tetragonal As4La2Ni3Pt [#115] by hybrid DFT (HSE06) -> calculated Eg^SOC 0.00 eV
orthorhombic Ca2Hg [#62] by DFT (r2SCAN) -> calculated Eg^SOC 0.00 eV